Computed values

Ti2CN (P-3m1), (11-20) surface, 9.0 Å film by optB88-vdW (remark: doubtful: it includes the strain energy of another functional's geometry) => E_surf 3.2 J/m2
Mg3ZnO4(010) surface (C2/m, monoclinic), 7.5 Å thin film by GGA-PBE (remark: doubtful: it includes the strain energy of another functional's geometry) => E_surf 2.0 J/m2
NiCuSb2(11-20) surface (P-3m1, trigonal), 4.0 Å thin film by PET-OMat-S (machine-learned potential) => E_surf 0.7 J/m2
Al4Ga8C3 (C2, monoclinic) by GGA-PBE (remark: doubtful) => ΔE_mix vs. R-3m Ga4C and R-3m Al4C -12.90 meV/atom
TaMoO4 (P-6m2) by rev-vdW-DF2 => unit-cell parameter a 2.896 Å, c lattice constant 9.867 Å
Ag2ClBr (P3m1, trigonal), Zn incorporated on the Ag sublattice (next to 1 Br and 3 Cl), 1-in-18 replacement by GGA-PBEsol => unit-cell parameter a 4.245 Å, c lattice constant 6.916 Å, average bond length at the dopant site (4 nearest neighbors) 2.369 Å, volume change per atom -0.516 %
Ta4WC5 (R-3m, rhombohedral) by GGA-PBE => N(E) within ~0.4 eV of E_F 0.350 states/eV per atom
orthorhombic Ag3Sn(100) surface, 9.8 Å thin film by GGA-PBE => E_vac − E_F 4.4 eV